1. B3NP2 in P3m1, No. 156, under uniaxial strain of +1.5% in the [11-20] direction, other dimensions fixed: PBEsol average electron effective mass 0.29 m_0
2. W3VS5Se3 in P3m1: rev-vdW-DF2 lattice constant a 3.217 Å, cell parameter along the c axis 25.11 Å, mass per unit volume 7.378 g/cm3, average nearest-neighbor distance 2.443 Å, shortest V–neighbor distance in the first coordination shell 2.337 Å, d_max from V to its first coordination shell 2.494 Å
3. WC-type WN: revPBE DOS within ~0.2 eV of EF 0.509 states/eV per atom, Fermi-surface average of vF 7.110 10⁵ m/s
4. Ba3Zr3Sn2C2 in P-4m2, No. 115: PBEsol atomic volume 24.8 A^3/atom